{"formula": "β-silicon nitride", "case": "(Ge_Si–P_Si) defect complex, charge state +1, C1 symmetry", "xc": "DFT-r2SCAN", "mean P–N distance (defect P to 4 N neighbours) [angstrom]": 1.656, "total spin magnetic moment [μB]": 0}